formula; space group; system; experiment; method; remark; computed electronic band gap [eV]
CdIn2GeO6; R3; -; -; DD-r2SCANH; -; 3.63
Ca3Ga2O6; No. 139; under an applied pressure of 9 GPa; -; GW (G0W0@PBEsol); -; 3.69
pyrochlore Lu2V2O7; -; under an applied pressure of 12 GPa; -; revTPSS; -; 0.00
Sr2ZrTiO6; C2/m; +0.8% biaxial strain in the (001) plane; -; r2SCAN meta-GGA; -; 3.04
HfNbCu; No. 129; same cell size and shape as HfMoCu; -; AM05; -; 0.00
monoclinic hafnium dioxide; -; under an applied pressure of 6 GPa; HfO2 (monoclinic, P21/c) at ambient pressure: band gap = 5.7 eV; DD-RSH-CAM; -; 6.85
kesterite AZTS; -; under an applied pressure of 8 GPa; -; r2SCAN meta-GGA; -; 1.11
Ba2Rh2Zn; No. 166; -2.4% isotropic strain within the (0001) plane; -; r2SCAN+SOC; -; 0.00
CaOs2As2; No. 139; -; -; SCAN; -; 0.00
Cu2Zn4GeSi; No. 187; same cell size and shape as Rh2Zn4GeSi; -; HSE06 hybrid DFT; -; 0.00
CaCuTeF; No. 129; +1.5% isotropic strain within the (001) plane; -; DFT-LDA; -; 1.35
YCu2Ga3; No. 191; -; -; HSEsol; -; 0.00
TiSi3C4; No. 115; -; -; evGW@r2SCAN; -; 1.76
Pt3TeS5; No. 8; -1.5% axial strain in the [010] direction; -; HSE06+D3(BJ); doubtful: the gap is so narrow that the bands may be crossed or inverted; 0.06
CaGaPO; P3m1; -; -; B1WC; -; 2.71
W2ZnO4; No. 227; -1.5% isotropic strain within the (111) plane; -; HISS; -; 0.00
ScNaS2; No. 166; -; -; r2SCAN0; -; 3.71
CaF2-type nickel disilicide; -; +1.5% isotropic strain within the (110) plane; -; HSE06 hybrid DFT; -; 0.00
MgLu2O4; No. 64; -; -; r2SCAN meta-GGA; -; 4.46
graphite (carbon); No. 194; +3.6% [11-20]/[0001] shear strain; unstrained C (graphite, P63/mmc): band gap = 0.0 eV (0 K); HSE03; -; 0.00
ZrMoZn6; No. 123; -; -; HSE06 hybrid DFT; -; 0.00
InSbS3; Cmc21; -; -; HSE06+D3(BJ); -; 1.03
cubic pyrochlore calcium pyrotantalate; -; -3% axial strain in the [111] direction; -; B3LYP+SOC; -; 3.96
HfFeNiSi2; No. 119; -0.8% axial strain in the [001] direction; -; N12-SX; -; 0.00
Li2AgBiS4; I-42m; -; -; HSE06 hybrid DFT; -; 1.37
La2LuAlO6; No. 148; -; -; HSE06 hybrid DFT; -; 6.15
In5Al2As7; No. 160; -; -; DFT (PBEsol); doubtful: the gap is so narrow that the bands may be crossed or inverted; 0.07
NbNiGe; No. 216; same cell size and shape as NbNiSn; -; DFT (PBEsol); -; 0.00
InAl2BN4; No. 111; uniaxial [001] strain of +3.6%, laterally clamped; -; DD-PBE0; -; 3.29
LiTiRhPb; No. 216; -; -; DD-RSH-CAM; -; 1.15
Au2Cu; No. 129; -; -; HSE06 hybrid DFT; -; 0.00
ZrMn2O6; No. 162; -; -; HSE06 hybrid DFT; not the ground state; 3.54